| Compound | Symmetry | Method | Heat of formation [eV atom⁻¹] |
|---|---|---|---|
| tetragonal CoRh2Ir | I-4m2 | SevenNet-l3i5 (machine-learned potential) | 0.04 |